Q: What does r2SCAN+rVV10 give for W/Cu(100) (single adatom, 1.5% biaxial tensile strain) (remark: functionals disagree on its spin)?
A: The minimum adatom–Cu distance at the TS of the lowest-barrier hop is 2.40 Å, the transition-state height above the clean surface's topmost atom, for the lowest-barrier hop is 1.84 Å, the net Bader charge at the saddle point of the lowest-energy hopping path is 0.23 e and the adatom local spin magnetic moment, magnitude, by Hirshfeld analysis at the saddle of the minimum-barrier hop is 3.82 Bohr magnetons.